HSE06+D3 gives monoclinic Na₆Si₃OS₈ in P2₁/c, no. 14 an a-axis lattice constant of 6.641 Å, a unit cell dimension b of 14.046 Å, a c lattice constant of 17.038 Å and an angle β between lattice vectors a and c of 112.70 °.